| Formula | System | Functional | Remark | log10 k_b (s⁻¹ per site, unit coverages) at 300 °C |
|---|---|---|---|---|
| reaction CH₃CH₂OH* + F* → CH₃CH₂O* + HF* on Ru(0001) precovered with 11.8 F per nm² | 1.02 nm² surface supercell | harmonic transition-state theory on rev-vdW-DF2 | this method missed its lab check on clean surfaces' barriers; an adsorbed state may be short-lived | 1.8 |
| reaction RhCl(PF₃)₂* + Si* → Rh(PF₃)₂* + SiCl* on the Rh(211) surface | - | harmonic transition-state theory on optB88-vdW//rev-vdW-DF2 | the same calculation in rev-vdW-DF2 missed its lab check on barriers; a lower path, on which other bonds change too, may exist; the barrier may be far too high, as the path may not begin at the reactant's lowest pose | -2.6 |